We ran RPBE ΔSCF on r²SCAN+rVV10 geometries on a Si atom (bonded to O and 3 C) of intact adsorbed SiMe3(OEt) on clean Mo(110) (adsorbed at an areal density of 0.89/nm²) (remark: not checked against measurements; the hole is probably overscreened in this small cell) and found that its core-level Si 2p3/2 binding-energy shift (relative to Si bonded to O and 3 C in gaseous SiMe3(OEt), after adding the adsorbate-free surface's work function) is -0.09 eV.
We ran r²SCAN ΔSCF on r²SCAN+rVV10 geometries on a Si atom (in H4NSi; bonded to 2 H and N, and to O of the surface) of the adsorbed product of the step O-SiH2(NEt2)* + NH3 → O-SiH2(NH2)* + HNEt2 (earlier: SiH2(NEt2)2 binds at O-H and loses NEt2 as HNEt2) on α-cristobalite SiO2(101) with 4.9 single silanols per nm² (coverage 0.61 per nm²) (remark: not checked against measurements; the product may have lower forms) and found that its core-level Si 2p3/2 binding-energy shift (relative to Si bonded to 2 H and 2 N in gaseous SiH2(NEt2)2) is 1.56 eV, its initial-state part of the Si 2p3/2 shift (relative to Si bonded to 2 H and 2 N in gaseous SiH2(NEt2)2) is 1.64 eV and its final-state (screening) part of the Si 2p3/2 shift (relative to Si bonded to 2 H and 2 N in gaseous SiH2(NEt2)2) is -0.08 eV.